r²SCAN predicts that YFeIr (Imma) has a computed band gap with SOC of 0.00 eV.
r2SCAN+U gives FeSn2F6 (P21/c) an atomic volume of 19 A^3/atom.